PET-MAD, by classical dynamics gives KNaSiH6 (F-43m) (element: Na, temperature: 600, vacancies: 2) (remark: an upper limit) a log₁₀ D*(Na) (value or upper bound, 600 K, 2% Na vacancies, uMLIP MD) of -7.06 cm²/s and a log10 partial ionic conductivity of sodium at 600 K with 2% of Na sites unoccupied (MD with a universal ML force field, value or upper bound) of -2.64 S/cm.